First-principles data

1. PF3⁻ + RhCl fragmentation channel of gas-phase RhCl(PF3)⁻: ωB97M-V//ωB97X-D3(BJ) (remark: not checked against measurements) dissociation energy at 0 K 5.04 eV
2. BaTiO3(001) thin-film capacitor (polar tetragonal P4mm phase) with TiC(001) electrodes at zero bias (short circuit), 16 cation planes thick, ending in TiO2 below and BaO above, rock-salt TiC strained to fit the film, abrupt single-domain model, polarized toward the top interface: PBEsol with a finer k-mesh on r2SCAN+rVV10 geometries (remark: the same calculation in HSE06 missed its lab check; the electrode is strained by up to 8.2%; a band edge may be pinned at the Fermi level) electron barrier Φ_e at the interface with negative bound polarization charge 0.70 eV, electron barrier Φ_e at the interface with positive bound polarization charge 0.23 eV, Schottky barrier for holes Φ_Bp (P away from the contact) 1.12 eV, p-type SBH (polarization into the interface) 1.58 eV
3. gas-phase dissociation CoCl2(SMe2) → CoCl(SMe2) + Cl: B2GP-PLYP-D3(BJ)//ωB97X-D3(BJ) (remark: not checked against measurements) bond dissociation energy at 0 K 3.27 eV
4. a free-standing (001) film of 8 cation layers cut from polar orthorhombic (Pca21) Hf0.5Zr0.5O2, polar axis c, Hf and Zr in alternate planes, with 2 H2O taken up on each face per 26 Å² cell, faces named by its polarization as cut: r2SCAN+rVV10 (remark: not checked against measurements; the film left that phase as it relaxed, and what it became depends on the search; sensitive to the arrangement of H) electron potential energy in vacuum outside the positive polar surface minus that outside the negative one 0.00 eV